Calculated properties

[RPBE//rev-vdW-DF2] loss of one O atom from adsorbed CH2CHCH2O to the Ru(0001) surface, leaving CH2CHCH2* and O* (remark: not checked against measurements): reaction energy (each species adsorbed separately) = -0.82 eV
[RPBE//r2SCAN+rVV10] bare Mo(110) slab, reaction BuCHCH2 → C6H11* + H* (by C-H scission; BuCHCH2 = 1-hexene), 1.12 nm² cell (remark: not checked against measurements): reaction energy (from the separated reactants to the adsorbed products) = -0.91 eV
[optB88-vdW//rev-vdW-DF2] Zn(C2H5)* + RhF6* → Zn(C2H5)F* + RhF5* on Rh(111) (remark: this method puts whole depositions too far uphill): reaction energy (each species adsorbed separately) = -1.34 eV
[rev-vdW-DF2] B–Cl bond scission of BCl* to B* + Cl* over Ir(111) (remark: not checked against measurements): reaction energy (each species adsorbed separately) = 0.63 eV
[HSE06-D3(BJ)//r2SCAN+rVV10] Si(111) covered by 1 ML H (one per top Si atom), etch step (*Si)3SiF + HF(g) + H2O(g) → (*Si)2SiF2 + *SiH + H2O(g) (HF breaking the Si-Si back bond, with H2O as the proton's relay), 1.15 nm² cell (remark: not checked against measurements; other bonds change too): reaction energy (from the separated reactants to the separated products) = -0.41 eV, reaction energy (from the separated reactants to the adsorbed products, before desorption) = -0.61 eV, desorption energy of the gaseous product = 0.20 eV
[HSE06-D3(BJ)//r2SCAN+rVV10] amorphous SiO2 with 4.1×10¹⁴ OH/cm², reaction O-[C3H9Si]* + MoCl5 → O-MoCl4* + [C3H9Si]Cl at a full inhibitor layer of (dimethylamino)trimethylsilane (bound by SiMe3(NMe2) + H* → SiC3H9* + C2H7N; 2.8 per nm²), less one molecule per cell,, 1.45 nm² cell (remark: not checked against measurements; one patch of a glass that a learned potential made; the slab has a lower form): reaction energy (from the separated reactants to the adsorbed products) = -0.42 eV, reaction energy (from the separated reactants to the separated products) = -0.10 eV